Simulation summary

With r2SCAN meta-GGA, we obtain for a Pd-for-Al substitution (6-fold site) in δ-Al₃Ni₂ (site fraction 1/18) a lattice constant a of 4.021 Å, a lattice constant c of 4.862 Å, a mean distance from the doped site to its 6 nearest neighbours of 2.517 Å and a change in volume per atom of 0.784 %.
Calculations on a neutral Pt vacancy (next to 8 Pt and 4 Ru) in tetragonal RuPt₆Pd [P4/mmm, #123] (32-atom host supercell, chemical potentials taken from the elemental phases) with GGA-PBEsol yield a defect formation energy of 0.9 eV.
With MACE-MPA-0 (machine-learned potential), we obtain for tetragonal CoNiIn₁₂ [I4/mmm, #139] a volume of 24 Å³/atom.
Calculations on a tetragonal BeAg₂SnTe₄(100) slab [I-42m, #121] (12.1-Å-thick slab) with r2SCAN meta-GGA yield an electron affinity of 4.4 eV.
With r2SCAN meta-GGA, we obtain for a cubic Y₆Al₂C(111) slab [Fm-3m, #225] (22.1-Å-thick slab) a work function of 3.6 eV.
Calculations on a Sb-for-S substitution (site 1 of 2) in orthorhombic strontium gallium sulfide (SrGa₂S₄) [Cccm, #66] (site fraction 1/32) with optB88-vdW yield a net spin moment of the cell of 1 μB and a largest spin moment on one atom of 0.612 μB.
With DFT-LDA, we obtain for monoclinic VSn₂S₄Se₂ [C2/m, #12] a net moment of 0.1 μB/atom.
With HSE06 hybrid DFT, we obtain for a neutral Br vacancy in tetragonal Ba₄SbSe₂Br [I4/mmm, #139] (32-atom host supercell, chemical potentials taken from the elemental phases) (remark: doubtful: it includes the strain energy of another functional's geometry) a defect formation energy of 4.2 eV.
With GGA-PBEsol, we obtain for Pb substituting for W in W2B [I4/mcm] (25% Pb) a density of states within about 0.4 eV of the Fermi level of 0.466 states/eV per atom.
With GGA-PBEsol, we obtain for a Pb-for-Ga substitution (6-fold site) in monoclinic Y₃Cu₂Ga₉ [C2/m, #12] (site fraction 1/18) a density of states within about 0.4 eV of the Fermi level of 0.310 states/eV per atom.
Calculations on rhombohedral ZrTaCoNi₃ [R3m, #160] with GGA-PBEsol yield a density of 10.88 g/cm³, a mean distance to the nearest neighbour of 2.517 Å, a lattice constant a of 4.771 Å, a lattice constant c of 11.78 Å, a mean distance from Co to its 6 nearest neighbours of 2.398 Å and a mean distance from Ni to its 6 nearest neighbours of 2.390 Å.
With HSE06 hybrid DFT, we obtain for Ga substituting for Sn in Li2Sn2Se3 [P-1] (1 in 10) a calculated widest gap near the Fermi level of 0.474 eV and a calculated gap between filled and empty levels of 0.000 eV.
With MS0, we obtain for tetragonal Rb₃Tl₂AgO₂S [P-4m2, #115] (remark: doubtful) a hole mass (harmonic mean over directions) of 0.696 m_e.
Calculations on a monoclinic AgCdAlTe₃(010) slab [Cm, #8] (4.4-Å-thick slab) with HISS+SOC yield an ionization energy of 6.0 eV.
Calculations on a thin film exposing the (001) face of indium(II) selenide (InSe) (thickness ~9 Å, Pb replacing the outermost In atoms) with HSE06 hybrid DFT yield a calculated band gap of 0.0 eV.
With GGA-PBEsol, we obtain for a neutral N vacancy (site 2 of 8) in monoclinic Sc₃GaAl₄N₈ [Cm, #8] (calculated in a cell of 32 atoms) (remark: doubtful) a net spin moment of the cell of 0.500 μB and a largest spin moment on one atom of 0.045 μB.